According to DFT (r2SCAN), Zn at the hcp Ru Σ13 (314̄0)[0001] symmetric tilt boundary (1 solute atom per 0.83 nm²) (remark: not checked against measurements; the host has moments that may be an artifact) has a free-surface segregation energy from a substitutional site in bulk Ru (negative if bound) (solute at its most stable site on either fracture surface) of -1.94 eV.